Simulation summary

[GGA-PBE] Ti5Sb2S3 (No. 166), NM calculation: volume = 17 Å^3/atom
[r²SCAN] rubidium copper vanadium oxide RbCu3V4O12 (No. 204): volume = 10 Å^3/atom
[r²SCAN] Na3Mn2O2S2 (No. 5): density = 2.99 g cm⁻³, decomposition energy (negative if stable) = 121 meV/atom, cohesive energy of the solid = 3.87 eV per atom
[r2SCAN+U] gold chromium fluoride Au3Cr2F12 (No. 162): maximum local magnetic moment = 2.34 μ_B, saturation magnetization = 0.10 T, energy by which FM order is favored over the best competing order = -56 meV per magnetic atom
[GGA-PBE] ordered Gd2Mg0.5Zn0.5 (No. 123): volume = 28 Å^3/atom
[r2SCAN+rVV10] TlLuTe2 (R-3m): rigidity modulus = 23 GPa, modulus of elasticity in tension = 58 GPa
[r²SCAN] strontium niobium molybdenum telluride SrNbMo2Te3 (No. 6): ΔHf = -0.8 eV per atom
[r²SCAN] intermetallic Sc2Ti3Ni9In5 (No. 5): volume = 15 Å^3/atom
[G0W0 with spin-orbit coupling] vacancy-ordered double perovskite K2PdCl6 (Fm-3m): computed VBM–CBM gap = 3.3 eV
[r²SCAN] Zn2GaPN4 (No. 121): r2SCAN high-frequency relative permittivity = 5.15
[HSE] La2TaSbO8 (No. 82): computed VBM–CBM gap = 5.2 eV
[r2SCAN+U] cesium cobalt chloride Cs3CoCl5 (No. 140): density = 3.37 g cm⁻³